Computed values

## distrontium stannate (P42/ncm, #138), Ir at the Sn position, 1 in 4
DFT-PBEsol results
theoretical gap between filled and empty levels: 0.000 eV

## IrIn2O6(001) slab (P42/mnm, #136), 4.9 Å film
r2SCAN+D3(BJ) results
work function: 4.62 eV

## MgPbTeSe (P-1, #2)
DFT-HSE06 results
hole mass (harmonic mean over directions): 0.573 m_e

## Fe13Co3 (P4/mmm, #123), neutral Fe monovacancy (site 1 of 4), 32-atom cell
DFT-r2SCAN results
density of states within about 0.4 eV of the Fermi level: 0.552 states/eV per atom
spin polarisation near the Fermi level: -51.42 %
largest spin moment on one atom: 2.957 μB

## TiTaNi2Si4 (Pmm2, #25)
DFT-PBEsol results
bulk modulus: 169 GPa

## ScAg3P2O8 (C2/m, #12)
DFT-HSE06 results
volume: 12.7 Å³ per atom

## CdHgTe2 (P3m1, #156), Tl at the Hg position, 1 in 9
HLE17 results
remark: doubtful: the moment doesn't fit the electron count, so bands are partly filled on this k-mesh
net spin moment of the cell: 0.500 μB
largest spin moment on one atom: 0.080 μB

## W2Pt3Pd (Pmm2, #25), neutral O in an interstitial position, 36-atom cell, from the pure elements
r2SCAN+D3(BJ) results
remark: doubtful: it includes the strain energy of another functional's geometry
defect formation energy: 0.82 eV

## Ni3AuO (Pm-3m, #221), Ga at the Au position, 1 in 7
DFT-HSE06 results
remark: doubtful: it includes the strain energy of another functional's geometry
substitution energy: -0.89 eV

## α-TiCu4, Mo at the Ti position, 1 in 6
r2SCAN+SOC results
density of states within about 0.4 eV of the Fermi level: 0.563 states/eV per atom

## CaGa2SiN4 (I-42m), (100) surface, 9.8 Å film
DFT-HSE06 results
electron affinity: 4.47 eV

## ZrNb3N4 (P-6m2), (11-20) surface, 6.0 Å film
r2SCAN+D3(BJ)-ATM+SOC results
work function: 3.83 eV

## RuAl2 (Fddd), (001) surface, 8.8 Å film
optB86b-vdW results
work function: 4.66 eV

## Ga6Al2N3As5 (P1), P substituting for N (site 2 of 3), 1 in 6
DFT-HSE06 results
theoretical gap between filled and empty levels: 0.000 eV

## MnFeCo2 (P4/mmm, #123), Ru at the Fe position, 1 in 8
r2SCAN+rVV10 results
density of states within about 0.4 eV of the Fermi level: 0.499 states/eV per atom
spin polarisation near the Fermi level: 27.45 %
net spin moment of the cell: 72.31 μB
largest spin moment on one atom: 3.257 μB

## Ag2Cu (P4/mmm, #123), neutral N in an interstitial position, 24-atom cell, Ag-rich
r2SCAN+D3(BJ)-ATM+SOC results
remark: doubtful: it includes the strain energy of another functional's geometry
defect formation energy: 1.67 eV